Compound	Symmetry	Case	Method	Polar angle θ of the displacement relative to c (defect B) [deg]
wurtzite GaN	P63mc	B on Ga's site next to interstitial N, charge -1, Cs symmetry, local vibrational mode: the 3rd highest of 10, shared by the defect's N and B	DFT (r2SCAN)	33